Calculated properties

PET-MAD-S 1.6 (machine-learned potential) gives PdSeI2 (P-1, No. 2) a volume of 31.6 Å³ per atom.
PBEsol gives the (11-20) Na2LiCoH6 surface (P-3m1, No. 164) (10.0 Å thick film) an ionization energy of 4.15 eV.
PBEsol predicts that a neutral Zn vacancy in Y2ZnAl3 (Fmmm) (36-atom cell) has a density of states within about 0.4 eV of the Fermi level of 0.541 states/eV per atom.
optB86b-vdW gives a (10-10) film of CoAuSn4 (about 8 Å thick ({211} on the underlying cubic axes), with In for the outermost Sn) (remark: doubtful: a label or description may not fit the structure that was computed) a work function of 4.39 eV.
r2SCAN gives the point defect Vac(Sb)^0 (site 1 of 2) in Al4PAsSb2 (R3m, No. 160) (32-atom cell, μi = μi(pure element)) (remark: doubtful) a formation energy of 3.46 eV.
SOGGA11-X gives the point defect C(N) (next to 3 Al and 1 In) in In3Al4N7 (Imm2, No. 44) (site fraction 1/14) (remark: doubtful: the run may have ended in a false, metastable or unconverged electronic or spin state) a calculated widest gap near the Fermi level of 1.110 eV, a calculated gap between filled and empty levels of 0.000 eV and a largest spin moment on one atom of 0.305 μB.
PBEsol predicts that the point defect Vac(Pt)^0 in WPt12 (Im-3, No. 204) (calculated in a cell of 26 atoms) has a density of states within about 0.4 eV of the Fermi level of 1.066 states/eV per atom.
r2SCAN gives the (100) surface of WMo (P4/nmm) (11.1 Å film) a surface energy of 3.28 J/m².
r2SCAN+D3(BJ) predicts that the (100) AgCuIn2Se4 surface (I-42m, No. 121) (14.8 Å thick film) has a surface energy of 0.97 J/m².
PBEsol gives TaV8Mo (C2/m, No. 12) a volume of 13.7 Å³ per atom.
PBEsol gives the (001) La4Ag2O surface (I4/mmm, No. 139) (15.1 Å thick film) a density of states within about 0.2 eV of the Fermi level of 0.953 states/eV per atom.
r2SCAN predicts that the (010) La3Pd2Au3 surface (Cmcm, No. 63) (10.5 Å thick film) has a surface energy of 0.91 J/m².